| crystal | symmetry | system | method | remark | surface energy [J/m²] |
|---|---|---|---|---|---|
| LaRuNiGa2 | P4/nmm | (100) surface, 4.3 Å film | DFT (r2SCAN) | - | 1.1 |
| Ge1 Te2 Y3(010) | C2/m | 19.0 Å thick film | AM05 | doubtful: it includes the strain energy of another functional's geometry | 1.4 |
| chalcopyrite Ga<sub>0.5</sub>Al<sub>0.5</sub>As(110) | I-42d | 14.0 Å thick film | r2SCAN+SOC | doubtful: it includes the strain energy of another functional's geometry | 0.8 |
| Ag3 Al1(11-20) | P-6m2 | 7.2 Å thick film | HISS | doubtful: it includes the strain energy of another functional's geometry | 1.0 |
| Ag7 Cu1(110) | P4/mmm | 4.0 Å thick film | EAM (force field) | - | 1.0 |
| Ni1 Ta1(001) | P4/nmm | 11.5 Å thick film | HISS+SOC | doubtful: it includes the strain energy of another functional's geometry | 3.9 |
| SrSn2Ge2 | P-3m1 | (11-20) surface, 9.6 Å film | MS0 | doubtful: it includes the strain energy of another functional's geometry | 0.6 |
| Al2 Co2 Ni1 Pt1(110) | P4mm | 7.9 Å thick film | MACE-MPA-0 (machine-learned potential) | - | 1.9 |